DFT results

Crystal	Space group	Case	Method	Remark	Result
B3 beryllium selenide	-	Fe_Be defect, on 1 of 27 sublattice sites	DFT-HSE06	doubtful: it includes the strain energy of another functional's geometry	substitution energy 1.22 eV
(010) AgCdInS₃ surface	Cm, No. 8	8.1 Å thick film	DFT (LDA)	-	electron affinity 4.80 eV